CaZnGa2 in Cmcm, No. 63 by r²SCAN -> mean Bader charge (Ca) 1.33 e, mean Bader charge (Zn) -0.33 e, mean Bader charge (Ga) -0.50 e
La2Ag4In5 in Immm, No. 71 by r²SCAN -> mean Bader charge (La) 1.44 e, mean Bader charge (Ag) -0.54 e, mean Bader charge (In) -0.14 e